Calculated properties

F at the (10-13)[1-210] symmetric tilt grain boundary in hcp Ru (substituting for Ru, 4.5 solute atoms per nm²) was studied in r2SCAN + Landauer transport (remark: this method missed its lab check on pure metals' clean boundaries; may not be converged), where its segregation-induced change in GB specific resistance equals 0.34 fΩ m², its Sharvin-corrected specific resistance equals 0.658 fΩ m², its mean reflection coefficient for electrons equals 53.7 % and its areal Landauer conductance equals 0.8159 ×10¹⁵ S/m².
Within LAK + Landauer transport, Sn substituting for Cu at the Σ5 (310)[001] symmetric tilt grain boundary in θ-CuAl2 (1.1 solute atoms per nm²) (remark: the same calculation in r2SCAN missed its lab check on pure metals' clean boundaries; may include another fault beside the boundary; may not be converged) is found to have a segregation-induced change in GB specific resistance of 0.080 fΩ m², a Sharvin-corrected specific resistance of 0.604 fΩ m², a mean reflection coefficient for electrons of 35.5 % and an areal Landauer conductance of 0.5873 ×10¹⁵ S/m².
molybdenum substituting for Sc at the Σ11 (113)[1-10] symmetric tilt grain boundary in L1₂ Al3Sc (1.81 solute atoms per nm²) was studied in r2SCAN + Landauer transport (remark: this method missed its lab check on pure metals' clean boundaries; may not be converged), where its segregation-induced change in GB specific resistance equals -0.12 fΩ m², its Sharvin-corrected specific resistance equals 1.62 fΩ m², its mean reflection coefficient for electrons equals 48.2 % and its areal Landauer conductance equals 0.2968 ×10¹⁵ S/m².
H at the Σ11 [1-10] symmetric tilt grain boundary with (332) boundary plane in fcc Cu (interstitial, 3.34 solute atoms per nm²) was studied in LAK + Landauer transport (remark: the same calculation in r2SCAN missed its lab check on pure metals' clean boundaries; may not be converged), where its segregation-induced change in GB specific resistance equals 0.086 fΩ m², its Sharvin-corrected specific resistance equals 0.272 fΩ m², its mean reflection coefficient for electrons equals 23.4 % and its areal Landauer conductance equals 0.8589 ×10¹⁵ S/m².
Within LAK + Landauer transport, sulfur at the Σ11 [1-10](113) symmetrical tilt grain boundary in body-centered cubic molybdenum (interstitial, 3.04 solute atoms per nm²) (remark: the same calculation in r2SCAN missed its lab check on pure metals' clean boundaries; the solute changed the boundary's structure; may not be converged) is found to have a segregation-induced change in GB specific resistance of 0.37 fΩ m², a Sharvin-corrected specific resistance of 1.28 fΩ m², a mean reflection coefficient for electrons of 60.1 % and an areal Landauer conductance of 0.4694 ×10¹⁵ S/m².
Within PBEsol + SOC + Landauer transport, Cu at the Σ5 symmetric tilt GB in bcc W with boundary plane (210) and tilt axis [001] (substituting for W, 1.11 solute atoms per nm²) (remark: the same calculation in r2SCAN missed its lab check on pure metals' clean boundaries; may not be converged) is found to have a segregation-induced change in GB specific resistance of -0.010 fΩ m², a Sharvin-corrected specific resistance of 1.58 fΩ m², a mean reflection coefficient for electrons of 55.6 % and an areal Landauer conductance of 0.3521 ×10¹⁵ S/m².
Within PBEsol + SOC + Landauer transport, fcc Ir bicrystal with an asymmetric 52.2° Σ75 boundary (3 -4 0)∥(2 -11 10) and interstitial O at the boundary (site ranked 3 of 132 from the most stable by a learned potential, 0.9 solute atoms per nm²) (remark: the same calculation in r2SCAN missed its lab check on pure metals' clean boundaries) is found to have a segregation-induced change in GB specific resistance of 0.066 fΩ m², a Sharvin-corrected specific resistance of 0.678 fΩ m², a mean electron reflection probability for incidence from the (3 -4 0) grain of 57.0 %, a mean electron reflection probability for incidence from the (2 -11 10) grain of 56.5 % and an areal Landauer conductance of 0.8371 ×10¹⁵ S/m².
Co substituting for Al at the Σ7 (321)[-111] symmetric tilt grain boundary in CsCl-type RuAl (1.0 solute atoms per nm²) was studied in PBEsol + Landauer transport (remark: the same calculation in r2SCAN missed its lab check on pure metals' clean boundaries; what a magnetic solute adds depends strongly on the functional; may not be converged), where its segregation-induced change in GB specific resistance equals -0.050 fΩ m², its Sharvin-corrected specific resistance equals 1.02 fΩ m², its mean reflection coefficient for electrons equals 58.3 % and its areal Landauer conductance equals 0.5704 ×10¹⁵ S/m².